Calculations on MgCdGe2P4 (I-4) with GW (G0W0@r²SCAN) yield a calculated lowest direct bandgap of 2.29 eV, a quasiparticle renormalization factor Z at the VBM of 0.76, a renormalisation factor Z at the conduction-band minimum of 0.79, a bandgap calculated with spin–orbit coupling (SOC) of 2.24 eV and a calculated direct gap Eg,dir with spin-orbit coupling included of 2.28 eV.

With r²SCAN+rVV10, we obtain for Sb₃SeI₇ (P3m1) a volume of 38.6 Å³ per atom.

With r²SCAN+rVV10, we obtain for C₁₆H₁₃BrN₂O₅Pd (P1̄) a N 2p orbital occupancy per atom of 3.5, a band center ε_2p − E_VBM of occupied N states of -5.51 eV, a H 1s orbital occupancy per atom of 0.7, a band center ε_1s − E_VBM of occupied H states of -5.99 eV, a Pd 4d orbital occupancy per atom of 8.8 and a band center ε_4d − E_VBM of occupied Pd states of -1.90 eV.

Calculations on Ti3NbGa2N2 (P3m1) with DFT (r2SCAN) yield a real part of the dielectric function at 633 nm of 6.8 and an ε2 at 633 nm of 22.

Calculations on Ca₂RhIrSn₄ intermetallic (Amm2) with DFT (r2SCAN) yield an average interband ε₂ between 800 and 2500 nm of 25.

With DFT (r2SCAN), we obtain for Mg₆Ir intermetallic (Cmcm) an ε2^inter(0.5 eV) of 94, an ε2^inter(0.75 eV) of 60, an ε2^inter(1 eV) of 42, an ε2^inter(1.25 eV) of 29, an ε2^inter(1.5 eV) of 21 and an ε2^inter(2 eV) of 16.

With r²SCAN+rVV10, we obtain for C₅H₅N₅O₅ (C2/c) a me* of 3.30 m_0.

With hybrid DFT (HSE06), we obtain for the calcium promethium copper selenide CaPmCuSe₃ (P2₁/m) (remark: 4f levels left out) a calculated band gap Eg of 1.27 eV.